With PET-OMAD-S+D3(BJ) (machine-learned potential), we obtain for a neutral Se vacancy (site 5 of 5) in Ga8TeSe5S2 (space group P3m1) (48-atom cell, from the pure elements) a formation enthalpy of 2.73 eV.
Calculations on the point defect Mn_Fe in Zr3FeSi3 (space group #12) (1 in 6) with HSE06 hybrid DFT yield an average DOS within approximately ±0.4 eV of the Fermi level of 0.308 states/eV per atom.
Calculations on a (11-20)-oriented surface of CoNiCu6 (space group #160) (6.2 Å film) with r2SCAN meta-GGA yield a surface energy of 1.97 J/m².
Calculations on a (110)-oriented surface of beta-ZnMoO4 (10.8 Å film) with HSE06 hybrid DFT yield an average nearest-neighbor distance ⟨d_NN⟩ of 1.809 Å, a geometric slab thickness excluding atomic radii of 11.51 Å and a shortest interatomic distance of 1.683 Å.
Calculations on a (110)-oriented surface of Hf2NbCN2 (space group #107) (4.5 Å film) with r2SCAN+D3(BJ)-ATM+SOC yield a calculated bandgap energy of 0.00 eV.
Calculations on the (010) surface of Zr2Ti3N5 (space group Immm) (8.8 Å film) with DFT-LDA yield an average DOS within approximately ±0.2 eV of the Fermi level of 0.502 states/eV per atom.
Calculations on Rh2ZnIn2 (space group #127) with HSE06 hybrid DFT (remark: doubtful: it includes the strain energy of another functional's geometry) yield an enthalpy of formation of -0.55 eV atom⁻¹.
Calculations on a 2D form of TiS2 (space group #186) (3 layers) with r2SCAN meta-GGA (remark: doubtful: the smearing may have much effect on the result) yield a conduction band minimum below the vacuum level of 5.83 eV.
Calculations on the point defect Si_Ga (site 2 of 3) in ordered Ga0.875Al0.125As (space group #42) (1 in 14) with r2SCAN meta-GGA (remark: doubtful) yield an energy of substitution of 1.61 eV.
With r2SCAN+rVV10, we obtain for the (010) surface of Ti4CoAl3 (space group Cm) (7.5 Å film) (remark: doubtful: it includes the strain energy of another functional's geometry) a surface energy of 2.12 J/m².
With GGA-PBEsol, we obtain for the point defect V_Se× (next to 4 Pd) in Pd5CuSe8 (space group #119) (28-atom cell) an average DOS within approximately ±0.4 eV of the Fermi level of 0.501 states/eV per atom.
Calculations on Si2CN4 (space group #41) with HSE06 hybrid DFT yield a calculated max. energy gap near E_F of 5.793 eV and a calculated energy separation between the highest filled and lowest empty states of 5.793 eV.